formula, symmetry, case, method, result
InPt2Y2, Immm, -, mBEEF, volume 21.8 Å³/atom
C3Si5, I-42m, under uniaxial strain of -1.5% in the [001] direction, HSE, theoretical smallest direct gap 0.862 eV
TiTaSi2, P2/m, -, SG4, density of states within about 0.2 eV of the Fermi level 0.742 states/eV per atom; mean Fermi velocity 4.343 10⁵ m/s
MgZn3Se4, P-43m, on the lattice of MgZn3S4, r²SCAN, static permittivity 7.5
Ga4TeS3H4, P1, -, HSE06+D3(BJ), theoretical band gap 2.22 eV
La2RhSe, R-3m, -, SOGGA, density of states within about 0.2 eV of the Fermi level 0.548 states/eV per atom; mean Fermi velocity 4.557 10⁵ m/s
K2PtS2, Cmc2_1, -, WC, theoretical smallest direct gap 1.647 eV
AlAuLaZn2, Imm2, -, HSE, density of states within about 0.2 eV of the Fermi level 0.488 states/eV per atom